Computed values

DFT-PBEsol run on Br4Cs2I2Tc (100) in I4/mmm, t_film = 3.9 Å finished: E_surf = 0.13 J/m^2
HSEsol+SOC run on BiLaY (001) in I4/mmm, t_film = 8.9 Å (remark: doubtful: it includes the strain energy of another functional's geometry) finished: E_surf = 0.82 J/m^2
r2SCAN+rVV10 run on CaBiO2I in Cmcm, (110) surface, 15.7 Å film finished: E_surf = 0.81 J/m^2
vdW-DF3-opt2 run on Al4As4SeZn (11-20) in R3m, t_film = 8.0 Å (remark: doubtful: it includes the strain energy of another functional's geometry) finished: E_surf = 0.80 J/m^2